First-principles data

* MgSe (#136): HSEsol calculated smallest direct gap 3.54 eV, density ρ 3.17 g/cm3 [observed: MgSe (rock salt, Fm-3m): density = 4.2 g/cm³; MgSe (zincblende, F-43m): band gap = 4.0 eV]
* BaH2 (Pnma): hybrid DFT (HSE06) calculated bandgap energy 3.8 eV